First-principles data

HfO₂ (amorphous, 6.7 surface F per nm²), surface Hf atom (bonded to 5 O and F, and to F of the adsorbate; 3.2 Å below the adsorbate-free surface's top heavy atom) beside reacted F2 (split into 2 × F (on Hf)), adsorbed at a surface density of 0.84 × 10¹⁴ per cm² by r²SCAN+rVV10 (remark: one small patch, and a learned potential made the glass; the surface is metastable, as it has a lower form; other products may be lower) => shortest Hf–O bond length 2.09 Å, Hf-O bond length (max) 2.46 Å, r(Hf-F) 2.14 Å, surface–adsorbate Hf–F bond length 1.92 Å